Within GGA-PBEsol, a random distribution of titanium vacancies in TiSi2 (titanium disilicide) (Fddd) (6.2 per 100 lattice sites, or 19% of the Ti sites) is found to have a r.m.s. atomic displacement √⟨u²⟩ relative to the lattice sites of 0.10 angstrom and a largest principal strain against the perfect crystal at equal volume (in any cell, uncertain by up to 2 points) of 0.6 %.